formula, system, method, remark, in-plane IR intensity per cell (x + y) [km/mol]
amorphous SiO2 with 4.1 OH per nm², "band of the wag of CH2 bonded to two C (mixed with the C-C stretch of CH bonded to two C and Ru; bend of CH bonded to two C and Ru; one mode per cell) at the reacting site before the step O-H* + O-Ru(EtCp)* → (O)2Ru* + EtCpH (earlier: Ru(EtCp)(dmpd) binds at O-H and loses dmpd as Hdmpd; dmpd = 2,4-dimethylpentadienyl), 1.5 nm² cell", PBEsol, "not checked against measurements; one small patch, and a learned potential made the glass; rough, from few k-points", 8.4